First-principles data

formula  symmetry  case  theory  remark  surface energy per unit area [J/m2]
Co4PdNi3 intermetallic  C2/m  (010) slab, slab thickness = 3.8 Å  PET-OMat-S (machine-learned potential)  -  2.2
Hf5RuRh4 intermetallic  P4/mmm  (110) slab, slab thickness = 9.3 Å  PET-MAD-S 1.6 (machine-learned potential)  -  1.8
TiTaWAl intermetallic  P4mm  (110) slab, slab thickness = 11.5 Å  optB88-vdW  doubtful: it includes the strain energy of another functional's geometry  2.4
CoCuInBi intermetallic  Pmc2_1  (010) slab, slab thickness = 5.5 Å  vdW-DF2  doubtful: it includes the strain energy of another functional's geometry  0.1
LaSbP2(010) surface  Cm  slab thickness = 4.0 Å  SevenNet-0 (machine-learned potential)  doubtful: the cells may differ in a second way, such as a distortion that only some of them made, so their differences needn't come from the stated change  0.6
molybdenum palladium nitride (Mo3Pd2N)  P4_132  (001) slab, slab thickness = 8.5 Å  r2SCAN  -  2.7
ordered Hf0.5Ti0.5N(010) surface  Pmmn  slab thickness = 4.4 Å  PBEsol  -  1.6
SnPbSTe(010) surface  P2_1/m  slab thickness = 8.6 Å  LAK  doubtful: it includes the strain energy of another functional's geometry  0.1
B1 scandium arsenide(001) surface  -  slab thickness = 8.1 Å  PBEsol  -  0.8
Mn6Rh5Pd intermetallic  Cmmm  (010) slab, slab thickness = 12.7 Å  PBEsol  -  2.2
Mg4Ag5Sn intermetallic  P4/mmm  (110) slab, slab thickness = 7.2 Å  r2SCAN  -  0.7
Zr3Fe intermetallic  Cmcm  (100) slab, slab thickness = 8.1 Å  r2SCAN  -  1.6
MnFe2PtNi2  P4mm  (110) surface, 7.4 Å film  HSE06  not the ground state; doubtful: it includes the strain energy of another functional's geometry  1.8
LaNi2GeN  Cmcm  (100) surface, 3.7 Å film  r2SCAN  -  1.4
LaIr2Al3 intermetallic  Cmcm  (110) slab, slab thickness = 18.5 Å  HSE12  doubtful: it includes the strain energy of another functional's geometry  1.7
Pd3Ag4 intermetallic  Immm  (100) slab, slab thickness = 5.6 Å  WC  -  1.7